| formula | space group | case | theory | remark | zero-phonon line for hole capture in charge state 0 [eV] | reorganisation energy λ for hole capture by a centre of charge 0 [eV] | average phonon energy for hole capture in charge state 0 [meV] | lower limit of the Huang-Rhys parameter for hole capture at q = 0 | classical barrier for nonradiative hole capture in charge state 0 [eV] | emission peak energy for radiative hole capture in charge state 0 [eV] |
|---|---|---|---|---|---|---|---|---|---|---|
| Zn3Mo2O9 | P21/m | Cr on Zn's site, site 2a at 0 0 0 | r²SCAN with HSE06 band edges | further charges may be stable | 3.44 | 0.58 | 71 | 8.2 | 3.50 | 2.86 |